(110) intermetallic NbPt2 surface (space group I4/mmm), film thickness 11.9 Å by HISS (remark: doubtful: it includes the strain energy of another functional's geometry) → γ_surf 2.01 J m-2
titanium niobium tungsten nitride (TiNbWN3) (space group P3m1), Nb_{W}⁰, 24-atom simulation cell, with respect to the elemental phases by BEEF-vdW → ΔE_f -1.84 eV
(110) intermetallic CoPtNi3Al3 surface (space group P4mm), film thickness 6.0 Å by r2SCAN+rVV10 (remark: doubtful: it includes the strain energy of another functional's geometry) → γ_surf 2.28 J m-2
BaClNSr (space group R3m), V_{Ba}⁰, 28-atom simulation cell, with respect to the elemental phases by MACE-MPA-0 (machine-learned potential) → ΔE_f 1.79 eV
Hf2Se5Te3Ti2 (space group Pm), 2D sheet, 1-layer by r2SCAN+D3(BJ) → electronic density of states near the Fermi level (within about 0.2 eV) 0.280 states/eV per atom
CaWO4 (space group C2/c), Re substituting for W, 1 in 4 by r2SCAN meta-GGA (remark: doubtful: the result may have an error that comes from the set-up or the analysis) → highest spin moment of any atom 0.419 μB
scandium indium nitride (Sc2InN) (space group P63/mmc), (10-10) slab, film thickness 11.2 Å by DFT-LDA (remark: doubtful: it includes the strain energy of another functional's geometry) → γ_surf 2.00 J m-2
Cu2HgSe3SnTe (space group Cm), V_{Se}⁰ (site 2 of 2), 32-atom simulation cell, with respect to the elemental phases by DFT (PBEsol) → ΔE_f 1.44 eV
Sc3SiN, (100) film, about 9 Å thick (on the ordered crystal's own axes), with In for the outermost Sc by HSE06 hybrid DFT → calculated bandgap 0.00 eV
intermetallic Ir4Co, slab model of the (0001) surface, thickness ≈ 11 Å, indexed as {111} in the underlying cubic cell by DFT (PBEsol) → work function 5.60 eV
BTe2Ti4 (space group I4/m) by mBEEF → electronic density of states near the Fermi level (within about 0.4 eV) 0.818 states/eV per atom
CaCu4Zn4 (space group I4/m), (101) surface, 7.6 Å film by DFT (PBEsol) → work function 4.08 eV
HfTiV8Si6 (space group C2), neutral Hf-on-V antisite, 32-atom cell by HISS → electronic density of states near the Fermi level (within about 0.4 eV) 0.468 states/eV per atom
Cl2F2La2Se (space group R-3m) by vdW-DF2 → hole conductivity effective mass (directional harmonic mean) 1.089 m_0
palladium tin selenide (PdSnSe2) (space group R-3m) by SCAN+rVV10 → electronic density of states near the Fermi level (within about 0.2 eV) 0.579 states/eV per atom, avg. Fermi velocity v_F 7.079 10⁵ m/s
LiBaGaP2 (space group C2/m) by MS1 (remark: doubtful: it includes the strain energy of another functional's geometry) → ΔE_f -0.86 eV atom⁻¹
(110) intermetallic MnAu2Ga surface (space group Fm-3m), film thickness 4.5 Å by WC (remark: doubtful) → spin polarization near the Fermi level -8.36 %
intermetallic Co2Ag2Cu, slab model of the (001) surface, ≈11-Å-thick layer with the outermost Ag substituted by Ru, indices in the ordered crystal's lattice basis by DFT (PBEsol) → work function 5.10 eV
calcium yttrium rhodium germanide (CaYRh4Ge4) (space group Cmmm), Ir_{Rh}, 1 out of 12 by HSE06 hybrid DFT → energy of substitution 0.39 eV
intermetallic MgYCu4 (space group F-43m), Ni_{Cu}, 1 out of 16 by r2SCAN+rVV10 → electronic density of states near the Fermi level (within about 0.4 eV) 0.474 states/eV per atom
iron gallium germanide (Fe6GaGe) (space group Fm-3m) by LDA (VWN) → electronic density of states near the Fermi level (within about 0.4 eV) 0.796 states/eV per atom, spin polarization near the Fermi level -48.71 %, highest spin moment of any atom 2.255 μB
(010) intermetallic MnFe5Al6 surface (space group Cmmm), film thickness 12.1 Å by DFT (PBEsol) → electronic density of states near the Fermi level (within about 0.2 eV) 0.963 states/eV per atom, spin polarization near the Fermi level -17.62 %, highest spin moment of any atom 2.398 μB
IrBiO4, (001) film, about 7 Å thick (on the ordered crystal's own axes), with P for the outermost Bi by r2SCAN meta-GGA → EA 7.14 eV
Cu2Cr3SbSe8 (space group R-3m), neutral Cu vacancy, 28-atom cell by HSEsol → net spin magnetization integrated over the cell 17.05 μB, highest spin moment of any atom 3.127 μB
intermetallic Au3Cu8 (space group C2/m) by DFT (PBEsol) → ΔE_f -0.04 eV atom⁻¹
zirconium tantalum molybdenum carbide (Zr2Ta2MoC5) (space group Imm2), (010) slab, film thickness 9.0 Å by HISS → work function 3.40 eV
GeP (space group P-3m1), 2D sheet, 1-layer by r2SCAN+D3(BJ) → cleavage energy E_cl 0.29 J m-2
tetragonal O4SrW by r2SCAN meta-GGA → V/N 14.7 Å3/atom
(010) C2Ge5Sn3 surface (space group Imm2), film thickness 7.7 Å by rev-vdW-DF2 → work function 4.26 eV
molybdenum manganese boride (MoMn2B4) (space group Immm), (100) slab, film thickness 4.5 Å by DFT (PBEsol) → γ_surf 3.51 J m-2
(110) intermetallic Sr5CaZn4 surface (space group P4/mmm), film thickness 5.4 Å by DFT-LDA → γ_surf 0.79 J m-2
(10-10) intermetallic Nb2ZnAl3 surface (space group P63/mmc), film thickness 8.9 Å by optB88-vdW → calculated bandgap 0.00 eV